Task: estimate the HSE06 result for a Gd_Si center in sinoite (Si2ON2) (μi = μi(pure element) for every species) (remark: the guest's 4f shell is frozen; not checked against measurements).
Answer: energy of defect formation with the Fermi level at the gap centre 1.87 eV, equilibrium charge state for a mid-gap Fermi level -1 e, defect formation energy ΔHD,q (q = +3, EF = EV) 1.92 eV, defect formation energy ΔHD,q (q = 0, EF = EV) 4.10 eV and defect formation energy ΔHD,q (q = -1, EF = EV) 5.17 eV

Q: What does PBEsol give for a single Ru atom adsorbed on the Ta(110) surface at a biaxial tensile strain of 3% (remark: not checked against measurements)?
A: The surface migration energy by the hopping mechanism, easiest direction is 0.749 eV.

Task: estimate the r²SCAN-D4/SMD//B3LYP-D4 result for the splitting of the B–O bond of B(OH)2-OSi(OH)3 (a molecular model of borosilicate glass) on reaction with H3PO4 in water (associative pathway, 2 additional explicit waters, etchant concentration 1 mol/L) (remark: this method missed its lab check; in ωB97M-V/SMD it lies below a neighboring minimum, so is no barrier from that side).
Answer: ΔG of TS2 vs. separated reactants (H transfer, 25 °C) 33.9 kJ mol⁻¹

Q: What does B2GP-PLYP-D3(BJ)//ωB97X-D3(BJ) give for the gas-phase dissociative ionization e⁻ + WO(OMe)2 → WO(OMe) + OCH3⁺ (rearranged) + 2 e⁻ (remark: not checked against measurements)?
A: The thermodynamic threshold energy at 0 K is 12.27 eV.

Task: estimate the r²SCAN-D4//ωB97X-D3(BJ) result for the gas-phase ion-pair formation e⁻ + [LiI]2 → LiI⁺ + LiI⁻ + e⁻ (remark: not checked against measurements).
Answer: thermodynamic threshold energy at 0 K 9.31 eV

Q: What does rev-vdW-DF2//r²SCAN+rVV10 give for the reaction N2(g) → N2* (addition to dangling bonds; one N atom bonds to each site) at two neighbouring atoms of a step's edge (bare Si and bare Si) on H-precovered 4H-SiC(000-1) surface with bilayer steps, bare only where the reaction needs open sites (2.62 nm² surface cell) (remark: r2SCAN+rVV10 missed its lab check on barriers; a spin crossing wasn't calculated; its electronic state is in doubt)?
A: The energy barrier measured from the adsorbed state is 0.13 eV, the reverse barrier is 0.66 eV and the effective energy barrier (largest climb from any state to any later state on the path) is 0.13 eV.

Q: What does r²SCAN+rVV10//rev-vdW-DF2 give for MoO2Cl2* + Si* → MoO2Cl* + SiCl* on Mo(110) predosed to 16.9 Si per nm² (surface cell area 1.12 nm²) (remark: the same calculation in rev-vdW-DF2 missed its lab check on clean surfaces' barriers; the clean surface's value is doubtful)?
A: The change in transition-state energy from the clean surface, with both energies relative to the gas is 4.34 eV.

Q: What does r²SCAN give for the hcp Ru(0001) / C11b Re2Al(103) junction (stack given from the bottom up, 18/6 in-plane cell matching, maximum strain 2.8%, parallel close-packed rows) (remark: an idealized interface; a lower structure may exist)?
A: The electrons lost per unit area by the lower Ru (Bader analysis, negative if gained) is -3.4 e/nm² and the upper-Re2Al net Bader charge per unit area is 3.4 e/nm².

Task: estimate the r²SCAN result for an O atom (neighbours Zn at 1.88 Å (which has 3 O), Zn at 2.09 Å (4 O), In at 2.13 Å (5 O), In at 2.26 Å (6 O); 2.23 Å from the defect) at an O vacancy (charge +2; the missing O was bonded to 1 Ga and 2 Zn; nearest metals Zn at 1.9 Å, Zn at 2.1 Å, Ga at 2.6 Å, Ga at 3.1 Å and Zn at 3.2 Å) in amorphous In-Ga-Zn oxide (In:Ga:Zn = 1:1:2) (remark: such values missed their lab check; a learned potential made the glass).
Answer: ¹⁷O QCC (C_Q) -2.15 MHz and EFG asymmetry parameter η 0.68

Task: estimate the CCSD(T)//PBE0-D3(BJ) result for the gas-phase reaction GeMe4 + NH3 → GeMe3(NH2) + CH4 (remark: not checked against measurements).
Answer: reaction enthalpy ΔHr at T = 298 K -24.1 kJ mol⁻¹

Q: What does LDA on r²SCAN+rVV10 geometries give for a freestanding ZrO2 membrane with (100) faces and 6 cation layers, derived from the polar oIII polymorph (Pca2_1) (polar axis along c, 1×2 supercell, clean surfaces, 2 Al substituting for Zr in the outermost cation layer, 1 O vacancy, both per 51 Å² supercell) (remark: not checked against measurements)?
A: The E_sol (α-Al2O3 and m-ZrO2 references) is 0.074 eV per Al and the doping-induced change in the vacuum level difference (dopant-side surface minus opposite surface) is 0.47 eV.

Q: What does PBEsol (partly with r²SCAN force constants) + T-matrix and Boltzmann transport give for a Nb_Ge center in zinc-blende Ge0.5Si0.5 (ordered cell, 1 × 10²⁰ defects per cm³, each with charge -1 and 2 unpaired electrons, no phonon scattering by free carriers) (remark: the same calculation in r2SCAN missed its lab check on dopants that give free carriers; leaves out scattering by the defect's spin or reorientation; from a small supercell, whose images affect the defect strongly; the real, disordered material conducts heat much less well)?
A: The kL (T = 300 K, boundary scattering length 20 nm) is 6.83 W/mK, the kL (T = 300 K, boundary scattering length 100 nm) is 13.2 W/mK and the kL (T = 300 K, boundary scattering length 1000 nm) is 23.2 W/mK.

Q: What does harmonic transition-state theory on optB88-vdW//rev-vdW-DF2 give for detachment of the CH2CHCHCHCHCH ring from Rh(cyclo[CH2CHCHCHCHCH])* on Rh(111), with both the ring and Rh remaining adsorbed (remark: the same calculation in rev-vdW-DF2 missed its lab check on barriers; DFT didn't follow the whole path)?
A: The log10 kf(200 °C) in s⁻¹ is 4.4, the log10 kf(300 °C) in s⁻¹ is 5.9, the log10 kf(400 °C) in s⁻¹ is 6.9 and the lg(k_rev/s⁻¹) at 300 °C, site-normalised, unit coverages is 5.8.

Task: estimate the r²SCAN result for an O atom (bonded to 1 In, 1 Ga and 1 Zn; 3.08 Å from the defect) at an O vacancy holding one H (charge -1; as H on metal; the missing O was bonded to 2 In, 1 Ga and 1 Zn; nearest metals In at 1.6 Å, In at 2.0 Å, Zn at 2.2 Å, Ga at 3.3 Å and Ga at 3.4 Å) in amorphous InGaZnO4 (remark: such values missed their lab check; a learned potential made the glass; metals trap two of the electrons, and in HSE06 such forms are almost never as stable as charge +1).
Answer: ¹⁷O QCC (C_Q) 4.74 MHz and EFG asymmetry parameter η 0.35

Q: What does HSE06 ΔSCF on r²SCAN+rVV10 geometries give for an O atom (bonded to C, and to Zn of the surface) of intact adsorbed acetic acid on (0001)-oriented wurtzite-phase ZnO, surface-hydroxylated to 5.6 bridging OH groups/nm² (adsorbed at an areal density of 0.92/nm²) (remark: not checked against measurements; the slab has an unscreened polarization field; at best metastable, as a reacted form is lower; a bond of the surface opens)?
A: The O 1s CLS vs. C-bonded O in gas-phase AcOH is -4.52 eV.

Q: What does r²SCAN+rVV10//rev-vdW-DF2 give for the reaction 11 Al(C2H5)3(g) + 2 Ta(CH3)3Cl2(g) → Ta2Al(s) + 6 Al(C2H5)2(CH3)(g) + 4 Al(C2H5)2Cl(g) + 13/2 C2H4(g) + 13/2 C2H6(g) (remark: this method missed its lab check, putting depositions too far uphill)?
A: The ZPE-uncorrected reaction energy (electronic energies only) is -2.00 eV, the thermodynamic driving force as ΔG of reaction at 200 °C, each gas at 1 bar is -8.84 eV, the thermodynamic driving force as ΔG of reaction at 300 °C, each gas at 1 bar is -10.20 eV and the thermodynamic driving force as ΔG of reaction at 400 °C, each gas at 1 bar is -11.52 eV.